* OsRu in P-3m1, 2 + 2 superlattice: DFT-PBEsol volume 13.6 Å³ per atom
* FeCo in P-6m2: DFT-PBEsol density of states within about 0.4 eV of the Fermi level 1.789 states/eV per atom